crystal & system & functional & remark & surface excess energy per unit area relative to the parent crystal, averaged over both sides [J/m^2] & energy measured from that of the bulk P21/c monoclinic structure [meV per cation] \\
\hline
slab model of the orthorhombic Pca21 Hf0.5Zr0.5O2 (111) surface (free-standing, 2 cation layers) & polarization along the c axis, alternating Hf/Zr layers, bare surfaces & LDA on r2SCAN+rVV10 geometries & not checked against measurements; includes the effect of the field from its faces' net charge & 1.474 & 1087.5 \\